Computed values

monoclinic Ga$_2$O$_3$, Ti$_\text{Ga}$-C$_\text{O}$, charge 0, spin 1/2, on the Ga site with 6 O at a mean 2.00 Å and the O site with 3 Ga at a mean 1.87 Å, about Cs symmetry, nucleus: O with 3 Ga at 1.87 to 2.08 Å and 1 Ti at 2.14 Å, 2.86 Å from the atom with the most spin, mean of 2 alike
functional: DD-PBE0 on HSE06 geometries
remark: this charge is never the stable one
isotropic part of the ¹⁷O hyperfine tensor: -3.98 MHz
A$_{dip}$(¹⁷O) (A∥ = A$_{iso}$ + 2A_dip): -1.84 MHz
¹⁷O quadrupolar coupling constant C$_Q$: -2.56 MHz
Voronoi spin population of the atom: 0.010 electrons

alpha-Al$_2$O$_3$ in R-3c, #167, H$_\text{i}$-Hf$_\text{Al}$, charge +1, spin 1/2, about C1 symmetry, nucleus: O with 3 Al at 1.86 to 1.99 Å, 1 Hf at 2.00 Å and 1 H at 2.10 Å, 2.1 Å from the atom with the most spin, mean of 2 alike
functional: DD-PBE0 on HSE06 geometries
remark: this charge is never the stable one
isotropic part of the ¹⁷O hyperfine tensor: -10.4 MHz
A$_{dip}$(¹⁷O) (A∥ = A$_{iso}$ + 2A_dip): -7.70 MHz
Voronoi spin population of the atom: 0.039 electrons

rutile GeO$_2$ in P4$_2$/mnm, #136, Co$_\text{Ge}$ defect, charge -2, spin 3/2, about D2h symmetry, nucleus: O with 2 Ge at 1.81 Å and 1 Co at 2.01 Å, 2.01 Å from the atom with the most spin, mean of 2 alike
functional: r²SCAN on HSE06 geometries
remark: in a test radical the isotropic part was over 25% off the all-electron value
isotropic part of the ¹⁷O hyperfine tensor: -25.1 MHz
A$_{dip}$(¹⁷O) (A∥ = A$_{iso}$ + 2A_dip): -1.98 MHz

HfZrO4 in Pc, La on Hf's site next to La on Zr's site, polar orthorhombic phase, Hf and Zr in alternate (001) planes, charge -1, spin 1/2, about C1 symmetry, nucleus: O with 2 Hf at 2.07 to 2.11 Å and 1 Zr at 2.16 Å, 2.68 Å from the atom with the most spin
functional: PBEsol on HSE06 geometries
remark: this charge is never the stable one; the defect's images may have set the spin's place
isotropic part of the ¹⁷O hyperfine tensor: -4.90 MHz
A$_{dip}$(¹⁷O) (A∥ = A$_{iso}$ + 2A_dip): -10.3 MHz
¹⁷O quadrupolar coupling constant C$_Q$: 0.74 MHz
Voronoi spin population of the atom: 0.065 electrons

polar orthorhombic HfO$_2$ in Pca2$_1$, #29, Zr$_\text{Hf}$-N$_\text{O}$, charge 0, spin 1/2, on the O site with 3 Hf at a mean 2.10 Å, about C1 symmetry, nucleus: O with 4 Hf at 2.13 to 2.24 Å, 2.78 Å from the atom with the most spin
functional: r²SCAN on HSE06 geometries
remark: the electron may be partly the host's own; in a test radical the isotropic part was over 25% off the all-electron value
isotropic part of the ¹⁷O hyperfine tensor: -11.8 MHz
A$_{dip}$(¹⁷O) (A∥ = A$_{iso}$ + 2A_dip): -4.51 MHz

monoclinic ZrO2 in P21/c, In on Zr's site, charge +1, spin 1, about C1 symmetry, nucleus: O with 3 Zr at 2.05 to 2.18 Å, 2.7 Å from the atom with the most spin
functional: DD-PBE0 on HSE06 geometries
remark: a lower, rearranged state exists
isotropic part of the ¹⁷O hyperfine tensor: -5.76 MHz
A$_{dip}$(¹⁷O) (A∥ = A$_{iso}$ + 2A_dip): -6.80 MHz
¹⁷O quadrupolar coupling constant C$_Q$: -1.61 MHz
Voronoi spin population of the atom: 0.080 electrons

anatase TiO2 in I41/amd, Ni on Ti's site, charge +2, spin 1, about C2 symmetry, nucleus: O with 3 Ti at 1.92 to 1.99 Å, 2.75 Å from the atom with the most spin, mean of 2 alike
functional: r²SCAN on HSE06 geometries
remark: a lower, rearranged state exists; in a test radical the isotropic part was over 25% off the all-electron value
isotropic part of the ¹⁷O hyperfine tensor: -4.43 MHz
A$_{dip}$(¹⁷O) (A∥ = A$_{iso}$ + 2A_dip): -3.63 MHz

quartz (SiO$_2$) in P3$_2$21, #154, Sn$_\text{Si}$-Hf$_\text{Si}$, charge +1, spin 1/2, about C1 symmetry, nucleus: O with 1 Si at 1.62 Å and 1 Hf at 1.92 Å, 2.56 Å from the atom with the most spin
functional: PBEsol on HSE06 geometries
isotropic part of the ¹⁷O hyperfine tensor: -13.6 MHz
A$_{dip}$(¹⁷O) (A∥ = A$_{iso}$ + 2A_dip): -14.7 MHz
¹⁷O quadrupolar coupling constant C$_Q$: -2.31 MHz
Voronoi spin population of the atom: 0.091 electrons

tetragonal SrTiO$_3$ in I4/mcm, #140, Mo$_\text{Ti}$ defect, charge 0, spin 1, about C4h symmetry, nucleus: O with 1 Ti at 1.88 Å, 1 Mo at 2.02 Å and 4 Sr at 2.78 to 2.80 Å, 2.02 Å from the atom with the most spin, mean of 2 alike
functional: r²SCAN on HSE06 geometries
remark: some of the distortion may be the host's own; in a test radical the isotropic part was over 25% off the all-electron value
isotropic part of the ¹⁷O hyperfine tensor: 0.56 MHz
A$_{dip}$(¹⁷O) (A∥ = A$_{iso}$ + 2A_dip): 0.65 MHz

bixbyite In2O3 in Ia-3, C on O's site next to interstitial H, charge 0, spin 1/2, about C1 symmetry, nucleus: O with 4 In at 2.18 to 2.25 Å and 1 H at 2.19 Å, 2.83 Å from the atom with the most spin
functional: PBEsol on HSE06 geometries
remark: this charge is never the stable one
isotropic part of the ¹⁷O hyperfine tensor: -13.6 MHz
A$_{dip}$(¹⁷O) (A∥ = A$_{iso}$ + 2A_dip): -8.13 MHz
¹⁷O quadrupolar coupling constant C$_Q$: 1.01 MHz
Voronoi spin population of the atom: 0.050 electrons

rocksalt MgO, Ti$_\text{Mg}$-Al$_\text{Mg}$, charge 0, spin 3/2, about C2v symmetry, nucleus: O with 1 Al at 1.91 Å, 4 Mg at 2.02 to 2.33 Å and 1 Ti at 2.23 Å, 2.23 Å from the atom with the most spin, mean of 2 alike
functional: r²SCAN on HSE06 geometries
remark: in a test radical the isotropic part was over 25% off the all-electron value
isotropic part of the ¹⁷O hyperfine tensor: -9.38 MHz
A$_{dip}$(¹⁷O) (A∥ = A$_{iso}$ + 2A_dip): 0.88 MHz

hafnon (HfSiO$_4$), P$_\text{Si}$-F$_\text{O}$, charge -1, spin 1/2, about C1 symmetry, nucleus: O with 1 P at 1.78 Å and 2 Hf at 2.04 to 2.08 Å, 1.78 Å from the atom with the most spin
functional: PBEsol on HSE06 geometries
remark: this charge is never the stable one
isotropic part of the ¹⁷O hyperfine tensor: -109 MHz
A$_{dip}$(¹⁷O) (A∥ = A$_{iso}$ + 2A_dip): -17.6 MHz
Voronoi spin population of the atom: 0.122 electrons

wurtzite ZnO in P6$_3$mc, #186, N$_\text{i}$ defect, charge 0, spin 1/2, about Cs symmetry, nucleus: O with 4 Zn at 1.95 to 1.99 Å, 3.75 Å from the atom with the most spin, mean of 2 alike
functional: DD-PBE0 on HSE06 geometries
isotropic part of the ¹⁷O hyperfine tensor: -3.48 MHz
A$_{dip}$(¹⁷O) (A∥ = A$_{iso}$ + 2A_dip): -1.03 MHz
¹⁷O quadrupolar coupling constant C$_Q$: 1.28 MHz
Voronoi spin population of the atom: 0.005 electrons

zircon-type ZrSiO$_4$, La$_\text{Zr}$ defect, charge 0, spin 1/2, about C1 symmetry, nucleus: O with 1 Si at 1.59 Å, 1 Zr at 2.13 Å and 1 La at 2.46 Å, 2.43 Å from the atom with the most spin
functional: hybrid DFT (HSE06)
remark: the defect's images may have set the spin's place
isotropic part of the ¹⁷O hyperfine tensor: -5.04 MHz
A$_{dip}$(¹⁷O) (A∥ = A$_{iso}$ + 2A_dip): -15.4 MHz
¹⁷O quadrupolar coupling constant C$_Q$: 3.50 MHz
EFG asymmetry parameter η: 0.58
Voronoi spin population of the atom: 0.085 electrons
site-projected net spin of s character (PAW sphere): 0.001 electrons

Si2N2O in Cmc21, B on Si's site next to O on N's site, charge -1, spin 1/2, about C1 symmetry, nucleus: O with 2 Si at 1.62 to 1.63 Å, part of the defect, 2.8 Å from the atom with the most spin
functional: DD-PBE0 on HSE06 geometries
remark: this charge is never the stable one
isotropic part of the ¹⁷O hyperfine tensor: 0.34 MHz
A$_{dip}$(¹⁷O) (A∥ = A$_{iso}$ + 2A_dip): -0.23 MHz
¹⁷O quadrupolar coupling constant C$_Q$: -5.23 MHz
Voronoi spin population of the atom: 0.002 electrons

tetragonal rutile SnO$_2$, In$_\text{Sn}$-In$_\text{Sn}$, charge 0, spin 1, about Cs symmetry, nucleus: O with 1 Sn at 2.13 Å and 2 In at 2.23 to 2.25 Å, with the most spin
functional: PBEsol on HSE06 geometries
remark: not a gapped ground state in this method
isotropic part of the ¹⁷O hyperfine tensor: -10.1 MHz
A$_{dip}$(¹⁷O) (A∥ = A$_{iso}$ + 2A_dip): -41.1 MHz
¹⁷O quadrupolar coupling constant C$_Q$: -6.12 MHz
Voronoi spin population of the atom: 0.578 electrons